We ran HISS on the Be_Ga–V_Ga pair in gallium mononitride (GaN) (total magnetic moment 3 μB for q = -1 and 2 μB for q = -2, metastable configuration at q = -2) (remark: the spin is unsure; such values missed their lab check) and found that its Eem for electron capture at q = -1 (vertical, if radiative) is 1.15 eV, its vertical absorption energy for exciting an electron from the defect at charge -2 to the conduction band is 2.57 eV, its Eem^vert (h⁺ capture, initial q = -2) is 1.49 eV and its vertical optical transition energy for hole ionization at q = -1 is 2.91 eV.
When the F_O–La_Hf pair in ferroelectric orthorhombic hafnium(IV) oxide (charge +1, spin 1/2, on the O site with 3 Hf at a mean 2.10 Å, about C1 symmetry, nucleus: Hf with 7 O at 2.01 to 2.33 Å, 2.09 Å from the atom with the most spin) is calculated with r²SCAN on HSE06 geometries (remark: a lower, rearranged state exists; the electron may be partly the host's own), the spin-up minus spin-down electron count in the atom's Voronoi cell is -0.010 electrons.